Simulation summary

PET-OMAD-S (machine-learned potential) gives Hf2Sn (space group I4/mcm) a lowest q = 0 optical phonon frequency ν_opt (minus sign if imaginary) of 43.24 cm^-1.

PET-MAD-S 1.6 (machine-learned potential) predicts that Pd5Zn (space group P-62m) has a lowest q = 0 optical phonon frequency ν_opt (minus sign if imaginary) of 80.53 cm^-1.